RPBE at r2SCAN's lattice gives Sb on a lattice site neighboring an interstitial C atom in c-Si (Cs geometry, charge q = +1) a C–Si separation averaged over 2 neighbours of the defect's carbon atom (64-site supercell, single-k-point sampling) of 1.763 Å.